Calculations on Sc2PdRh [P4/mmm] with GGA-PBEsol yield a formation energy of -0.94 eV/atom. Calculations on Pd2Ag2Ga intermetallic [Fmmm] with vdW-DF-cx yield a theoretical band gap of 0.00 eV.